Calculated properties

We ran mBEEF on Sn2Bi10Se9O12 (Cm) (far pair) (remark: doubtful: it includes the strain energy of another functional's geometry) and found that its pair association energy (negative favors association) is -0.716 eV.

We ran DFT (PBEsol) on Zr₄IrPt₇Ag₄ (C2) (far pair) (remark: doubtful) and found that its pair association energy (negative favors association) is 0.031 eV.

When Mg2Nb16C9 (C2/m) (middle pair) is calculated with HSE06 hybrid DFT (remark: doubtful: it includes the strain energy of another functional's geometry), the pair association energy (negative favors association) is -0.221 eV.

When Ru10CuRh5Pt4 (Cm) (middle pair) is calculated with HSE06 hybrid DFT (remark: doubtful: it includes the strain energy of another functional's geometry), the pair association energy (negative favors association) is -0.020 eV.

When In₃Si₃PTe₈ (C2/m) (far pair) is calculated with rVV10, the pair association energy (negative favors association) is -0.073 eV.

We ran MACE-MPA-0 (machine-learned potential) on Ag₉PdCu₆ (C2/m) (far pair) and found that its pair association energy (negative favors association) is 0.000 eV.

We ran PET-OMat-S (machine-learned potential) on Ti₆O₁₁Cl (Cm) (close pair) (remark: doubtful: the cell, or its vacuum, may be too small for this result) and found that its pair association energy (negative favors association) is 0.525 eV.

When Nb₁₁ReAl₄ (P1) (middle pair) is calculated with HSE06 hybrid DFT (remark: doubtful: it includes the strain energy of another functional's geometry), the pair association energy (negative favors association) is 0.036 eV.

When Ga₁₀Al₆PSe₁₃S₂ (P3m1) (middle pair) is calculated with r²SCAN+D3(BJ) (remark: doubtful: the reference from which the result counts may be unsound), the pair association energy (negative favors association) is -0.338 eV.

When Ti₄Si₂CdSb₅ (Cm) (far pair) is calculated with HSE03+SOC (remark: doubtful: it includes the strain energy of another functional's geometry), the pair association energy (negative favors association) is 0.001 eV.

We ran HSE06 hybrid DFT on MgCd₅Zn₆S₉Se₃ (Cm) (far pair) (remark: doubtful: the reference from which the result counts may be unsound) and found that its pair association energy (negative favors association) is 0.182 eV.

We ran SCAN+rVV10 on Al₄GaB₇P₁₂ (Cm) (close pair) (remark: doubtful: it includes the strain energy of another functional's geometry) and found that its pair association energy (negative favors association) is -0.444 eV.